{"compound": "Na7U5Si4O24", "space_group": "P-1, No. 2", "method": "r2SCAN+U", "E_VBM − E_VBM(opposite spin) [eV]": 0.89, "absolute difference between majority- and minority-spin CBM energies [eV]": 0.06}
{"compound": "Na4Sn4(C2O4)3F6", "space_group": "P-1, No. 2", "method": "r2SCAN meta-GGA", "electron effective mass at 6° from the a axis [m0]": 2.5, "electron effective mass at 14° from [1−1−1] [m0]": 7.6, "electron effective mass at 9° from [01−1] [m0]": 15}